According to rev-vdW-DF2, the reaction Ni(CH2CHCH2)(Cp)* → Ni(CH2CHCH2)* + (Cp)* on Al/Ni-terminated NiAl(110) precovered with 2.1 CH3CH(CH2)CH3 per nm² (supercell area of 0.94 nm²) (remark: DFT didn't follow the whole path) has a nickel-carbon distance in the activated complex (bond being broken) of 2.01 angstrom, a ν_imag of the transition state (magnitude, slab frozen) of 86 cm^-1, a net Bader charge on the adsorbate in the activated complex of -0.17 e and a ZPVE correction to the forward barrier height of -0.05 eV.
At the HSE06+rVV10 on r2SCAN+rVV10 geometries level, lone tantalum atom on a free-standing one-layer 1T-SnS₂ membrane with one missing S atom in the top face (remark: the same calculation in r2SCAN+rVV10 missed its lab check; may not be converged; at its deepest site the atom has taken the place of one Sn, which it pushed off) shows a binding energy at the most stable site, relative to the free atom (positive = bound) of 8.79 eV and a most favourable site energy, adatom on the perfect sheet taken as zero of -1.80 eV.
According to rev-vdW-DF2, the band of the bend of CH bonded to two C and Pt (the 7th highest in wavenumber of 7 such; 2 modes per cell) at the reacting site after the step Pt(MeCp)Me3 → Pt(MeCp)Me2* + Me* on Ru(0001), with a quarter layer of O in hcp hollows (2×2) (1.0 nm² cell) (remark: not checked against measurements; the product may have lower forms) has a surface-normal component of the infrared intensity per cell of 7.9 km/mol.
At the HISS level, an O vacancy with added 2 H near the interface of monoclinic HfO2(001) on amorphous SiO2 (6.2 Å into the amorphous SiO2 from interface 1) (remark: one site in one model; a metastable level in HSE06; the passivant doesn't stay bonded at the defect; includes a wider rearrangement of the stack; an unsure charge correction; its depth differs with its charge; the same calculation in HSE06 missed its lab check) shows an ε(+4/+2) − E_VBM (monoclinic HfO₂) of 4.64 eV.
According to transition-state theory on PBEsol with r2SCAN+rVV10's prefactor, a single Mo adatom at an A step (with a square microfacet) of Os(0001) (remark: the same calculation in r2SCAN+rVV10 missed its lab check on barriers) has an on-terrace surface-diffusion hopping rate per path at 25 °C of 9.9 s⁻¹, an on-terrace surface-diffusion hopping rate per path at 100 °C of 2000 s⁻¹, an on-terrace surface-diffusion hopping rate per path at 250 °C of 880000 s⁻¹ and an on-terrace surface-diffusion hopping rate per path at 400 °C of 2.5e+07 s⁻¹.
According to r2SCAN+rVV10, tetragonal (P4mm) PbZr₀.₅Ti₀.₅O₃(001) sandwiched between short-circuited Pt(001) electrodes (16 cation planes thick, ending in (Zr,Ti)O2 below and PbO above, ordered alloy, fcc Pt strained to fit the film, abrupt single-domain model, at the top electrode) (remark: this method missed its lab check; includes any change in the interface's bonding) has an n-type SBH difference between polarization states (away from minus toward the electrode) of 0.78 eV and an effective screening length of 0.044 angstrom.
According to HSE06, the gallium-vacancy pair (Ga_Zr–v_O) in m-zirconia (defect charge +2, S = 1/2, O position (3 × Zr, d_avg = 2.09 Å), ~C1 point symmetry) has a total spin population on the Ga atoms of -0.01 electrons, a total spin population on the O atoms of 1.03 electrons and a total spin population on the Zr atoms of -0.02 electrons.
According to r2SCAN, an O atom (bonded to 1 In and 2 Ga at 1.85 to 2.14 Å) in non-crystalline In–Ga–Zn oxide with [In]:[Ga]:[Zn] = 1:4:1 (pristine structure from quench run 7) (remark: such values missed their lab check; a learned potential made the glass) has a C_Q(¹⁷O) of 5.28 MHz and an EFG asymmetry parameter η of 0.22.
At the ωB97M-V//ωB97X-D3(BJ) level, the reactant complex of the gas-phase abstraction Cu(Me-amd) + NH2 → Cu(CH3NC(CH2)NCH3) + NH3 (doublet; Me-amd: N,N'-dimethylacetamidinate) (remark: not checked against measurements) shows a ΔH(298 K) relative to separated reactants of -229.5 kJ mol⁻¹.
At the rev-vdW-DF2 level, Al(iPr-amd)Cl adsorbed on Al-terminated Ni2Al3(10-11) (iPr-amd: N,N'-diisopropylacetamidinate) shows a shortest bond between an Al atom of the adsorbate and an Al atom of the surface of 2.52 angstrom, a minimum adsorbate–surface C–Al distance of 2.08 angstrom, a minimum adsorbate–surface N–Al distance of 2.02 angstrom, an aluminum–carbon bond length in the adsorbate of 2.50 angstrom, a longest C–C bond in the adsorbed species of 1.53 angstrom and an aluminum–nitrogen bond length in the adsorbate of 1.97 angstrom.
At the HSE06 level, an undercoordinated C site (one dangling bond, three bonds to Si) occupied by Al instead of C near the interface of SiO₂ on {0001}-oriented 4H-SiC (0.9 Å from the SiO₂/4H-SiC(0001̄) C-face interface (interface 2), on the 4H-SiC side) (remark: one site in one model; its depth differs with its charge) shows a total spin moment in charge state -2 of 0.00 μB, a length of the shortest bond formed by the Al atom, with Si, charge state -2 of 2.349 angstrom and an IAO charge on the aluminum atom (q = -2) of -0.29 e.
At the r2SCAN+rVV10 level, the etch step *Ti + *OH + HF(g) → *Ti-F + H2O(g) (HF turning OH into H2O, with its F going to Ti) on hydroxylated tetragonal SrTiO₃ (001), SrO termination, with bridging OH (shared by two Sr) at 3.3 per nm² and lattice OH at 3.3 per nm² (1.21 nm² supercell) (remark: not checked against measurements; the surface is metastable, as it has a lower form) shows a reaction energy from the separated reactants to the separated products of -0.31 eV.
According to optB88-vdW//rev-vdW-DF2, cyclo[C(CH2C)CHCHCHCH] adsorbed on Ir(100) (remark: the same calculation in rev-vdW-DF2 missed its lab check) has a ΔE_form (ref. CH₄(g) and H₂(g)) of 4.87 eV.
At the r2SCAN with a full core hole level, an O atom (neighbours Zn at 1.97 Å (which has 4 O), Zn at 2.05 Å (4 O), Zn at 2.07 Å (5 O), In at 2.10 Å (6 O)) in amorphous In-Zn-O with In:Zn = 1:2 (pristine, quenched model 5, 1 eV broadening, energies calibrated against the measured ZnO peak) (remark: such values missed their lab check; a learned potential made the glass) shows a X-ray absorption onset E_onset at the O K edge (0.25 Mb criterion) of 532.17 eV, a center of gravity of the O K-edge absorption from 528 to 548 eV of 538.51 eV, a 1st peak energy in O K-XANES (of 3 peaks) of 534.1 eV, an O K-edge photoabsorption peak location (no. 2 of 3) of 537.0 eV and a position of the 3rd of 3 oxygen K-edge X-ray absorption peaks of 547.0 eV.
At the DD-r2SCAN level, O on C's site in C (Fd-3m) (net spin 0 μB at charge 0 and 1 μB at charge -1) (remark: the spin is unsure; may be a broken-symmetry spin state; such values missed their lab check) shows a relaxation energy in charge state 0, from the equilibrium geometry of charge state -1 of 0.23 eV, a HR factor, q = 0, starting at the q = -1 geometry of 3.3, an effective phonon frequency ħΩ for charge state 0 in the 0/-1 configuration coordinate diagram of 70 meV, a relaxation energy in charge state -1, from the equilibrium geometry of charge state 0 of 0.16 eV, a HR factor, q = -1, starting at the q = 0 geometry of 2.6 and an effective phonon frequency ħΩ for charge state -1 in the 0/-1 configuration coordinate diagram of 62 meV.
According to DD-r2SCAN, B on Si's site next to a vacancy of Si in zinc-blende SiGe (F-43m) (an ordered alloy, net spin 1 μB at charge -2 and 0 μB at charge -3) (remark: the spin is unsure; the same atoms are lower as another defect; a lower electronic state was found; the pair isn't bound at some charges; a real capture probably passes through an excited state; such barriers missed their lab check, and real ones can be far lower) has a ΔE_b for electron capture, q = -2 (classical, from potential energy curves along the configuration coordinate) of 0.05 eV, a Marcus-theory energy barrier to electron capture, initial charge -2 of 0.05 eV and an E_b (Marcus), hole capture, q = -3 of 0.86 eV.
According to r2SCAN+rVV10, (0001)-oriented wurtzite Al₀.₆₇Sc₀.₃₃N between shorted (110)-oriented molybdenum electrodes (8 cation planes thick, ordered alloy with zigzag chains of the rarer cation, bcc Mo strained to fit the film, single domain, with Ga in place of all the outermost cations at its top interface, polarized toward the top interface, at the interface that the polarization points away from) (remark: not checked against measurements) has an areal density of Sc(film)–Mo(electrode) contacts of 15.7 per nm², a shortest contact distance between film Sc and electrode Mo atoms of 2.75 angstrom and an average length of interfacial contacts between Sc atoms of the film and Mo atoms of the electrode of 3.29 angstrom.
According to PBEsol at r2SCAN's lattice, Si on Al's site next to Si on Al's site in theta-Al2O3 (C2/m) (charge 0, Cs symmetry) has an average Si–O distance over 2 neighbors for the second of the defect's two Si atoms of 1.754 angstrom and a mean separation of one of the defect's two silicon atoms from 2 neighbouring oxygen atoms of 1.755 angstrom.
At the r2SCAN level, F-43m CdTe containing 2.3×10²⁰ cm⁻³ of Li_Cd defects (1.56% of Cd sites) (neutral dopants in a periodic supercell, undoped r2SCAN+rVV10 lattice parameters) (remark: the same calculation in HSE06 missed its lab check) shows a SOC-induced change in optical effective mass (undoped host, rigid bands, same hole concentration) of 2 %.
According to HSE06 on r2SCAN geometries, Mn on Al's site at the As core of the perfect 60° dislocation in AlAs (F-43m) (Burgers vector 1/2⟨110⟩, line along ⟨110⟩, glide plane (111), core structure: glide set, with a 5/7 ring and a single period, one defect per 16.1 Å of line) (remark: not checked against measurements) has a thermodynamically stable defect charge state at the core, midgap Fermi level of 1 e, a ground-state charge of the defect in bulk material away from the dislocation, E_F at the middle of the band gap of -1 e, a Fermi level above the bulk VBM at which the defect in the bulk changes between charge states +1 and 0 of 0.03 eV and a Fermi level above the bulk VBM at which the defect in the bulk changes between charge states 0 and -1 of 0.34 eV.
At the PBEsol level, diffusion of the pair of substitutional S and a vacancy on Ru sites along the coincidence interface of RuAl(110) with Si-terminated 3C-SiC(111) (13:20 surface unit cells, twist angle 16.1°, in-plane strain in SiC of 0.8% and -1.3%) (remark: the same calculation in r2SCAN missed its lab check; an idealized interface) shows an E_m along [001] of 3.80 eV and an E_m along [11̄0] of 3.80 eV.
At the PBEsol on r2SCAN geometries level, Ge on Ru's site in Ru2Al3 (I4/mmm) (remark: not checked against measurements) shows a solution energy of Ge relative to bulk Ge and bulk Ru of 2.09 eV.
According to r2SCAN, a Zn atom (bonded to 4 O; 2.49 Å from the defect) at an O vacancy (charge +2; the missing O was bonded to 1 Ga and 3 Zn; nearest metals Zn at 2.1 Å, Ga at 2.3 Å, Zn at 2.5 Å, Zn at 2.7 Å and Zn at 2.9 Å) in amorphous Ga-Zn-O with Ga:Zn = 1:2 (remark: such values missed their lab check; a learned potential made the glass; includes a lasting rearrangement of the glass) has a nuclear quadrupole coupling constant C_Q of ⁶⁷Zn of 14.9 MHz and an EFG asymmetry parameter η of 0.62.
According to PBEsol (partly with r2SCAN force constants) + T-matrix and Boltzmann transport, a substitutional arsenic impurity at the oxygen site in alpha-beryllium oxide (1 × 10²⁰ cm⁻³ neutral defects, each with 1 unpaired spin, at 300 K within the RTA) (remark: the same calculation in r2SCAN missed its lab check; leaves out scattering by the defect's spin or reorientation; from a small supercell, whose images affect the defect strongly; rough, as an atom is too loosely held to be harmonic) has a cut-off frequency below which phonon modes account for 50% of the lattice heat conduction of 11 THz and a phonon MFP Λ at κ_cum/κ_L = 50% of 27 nm.